{"formula": "tetragonal MoSi2 (molybdenum silicide)", "sg": "I4/mmm", "case": "vacancy-mediated migration of Re, occupying the Mo lattice site, associated with a missing Mo atom", "xc": "DFT (r2SCAN)", "remark": "a structure wasn't relaxed in its final electronic state", "Bader charge of Re (in the lowest state) [e]": -0.71, "magnetic moment of Re (in the lowest state) [μB]": 0, "relaxation volume (in the lowest state) [Å³]": -4.7, "shortest Re-Si distance (in the lowest state) [Å]": 2.59, "shortest Re-Mo distance (in the lowest state) [Å]": 3.18}
{"formula": "WN", "sg": "Pm-3m", "case": "Re on W's site", "xc": "DFT (r2SCAN)", "Bader charge of Re [e]": 1.11, "magnetic moment of Re [μB]": 0, "relaxation volume [Å³]": -0.9, "shortest Re-N distance [Å]": 1.99}